According to HSE, orthorhombic Cs3Bi5Cu2S10 [Pnnm] has a calculated band gap of 1.4 eV.
According to r²SCAN, monoclinic KNaAgF6 [C2] has a K 3p PDOS per atom integrated over occupied states of 6.0, a mean energy of the filled potassium 3p states measured from the valence band edge of -10.13 eV, an Ag 4d PDOS per atom integrated over occupied states of 8.6, a mean energy of the filled silver 4d states measured from the valence band edge of -4.91 eV, a F 2p PDOS per atom integrated over occupied states of 5.6 and a mean energy of the filled fluorine 2p states measured from the valence band edge of -2.40 eV.
At the r²SCAN level, trigonal RaSr2MgSi2O8 [P-3m1] shows a formation energy from the elements of -3.2 eV per atom.
According to r2SCAN+rVV10, monoclinic BaSrGeSe4 [P21/m] has a m*_DOS (electrons) of 1.3 m0, a CB effective density of states at 300 K of 3.6e+19 cm^-3, a splitting between the lowest and second-lowest conduction bands of 0.20 eV, a mh of 0.61 m0, a DOS effective mass m*_DOS (holes) of 1.2 m0 and a valence band effective density of states Nv at 300 K of 3.3e+19 cm^-3.